Calculated properties

Sn2PbSi [I-42d] by PBEsol → bulk modulus K 45 GPa
ZrCu3S4 [P-43m, No. 215] by MACE-MPA-0 (machine-learned potential) → bulk modulus K 33 GPa
CsLiSO4 [F-43m, No. 216] by MACE-MPA-0 (machine-learned potential) → bulk modulus K 39 GPa
Ra2LaMoO6 [Fm-3m, No. 225] by PET-MAD-S 1.6 (machine-learned potential) → bulk modulus K 107 GPa
CuAgCdSiS2Te2 [C2, No. 5] by PET-OMAD-S (machine-learned potential) → bulk modulus K 56 GPa
K3F2Br [Immm, No. 71] by SG4 → bulk modulus K 20 GPa
SrRhNi [Imma, No. 74] by SevenNet-0 (machine-learned potential) → bulk modulus K 86 GPa
Hg7S2Se3Te2 [R3m, No. 160] by Stillinger-Weber (force field) → bulk modulus K 51 GPa
VSiW [I4mm, No. 107] by HSE06 → bulk modulus K 246 GPa
TaIr [I41/amd, No. 141] by PBEsol → bulk modulus K 297 GPa
CdHg2Zn3S6 [P3m1] by Stillinger-Weber (force field) → bulk modulus K 83 GPa
CoCu8 [I4/mmm, No. 139] by PET-OMat-S (machine-learned potential) → bulk modulus K 147 GPa
Hf2NbBi [P4/mmm] by AM05 → bulk modulus K 126 GPa
NiMo3Se8 [R-3, No. 148] by MACE-MPA-0 (machine-learned potential) → bulk modulus K 97 GPa
Pd7Cu [Fm-3m, No. 225] by HSE06 → bulk modulus K 169 GPa
Cu3AuAg [C2/c, No. 15] by PBEsol → bulk modulus K 156 GPa